* orthorhombic CrMoN2 (space group Pmm2, No. 25): SevenNet-0 (machine-learned potential) compression modulus 342 GPa
* Ni (nickel): PBE compression modulus 197 GPa [experiment: bulk modulus = 177.3 GPa (fcc)]
* trigonal HgS3Se3Zn5 (space group P3m1, No. 156): Stillinger-Weber (force field) compression modulus 76 GPa
* trigonal S3SeZr2 (space group P3m1, No. 156): PBE+D3(BJ) compression modulus 40 GPa